Calculated properties

Compound	Case	Method	Remark	Defect charge transition energy (+4/0) above the valence band edge of orthorhombic Hf0.5Zr0.5O2 [eV]
an O vacancy with added 2 H near the interface of orthorhombic Hf0.5Zr0.5O2(100) on amorphous SiO2	1.8 Å into the orthorhombic Hf0.5Zr0.5O2 from interface 1	TASK	one site in one model; the passivant doesn't stay bonded at the defect; the defect moves or rebonds away from this site; the same calculation in HSE06 missed its lab check	2.94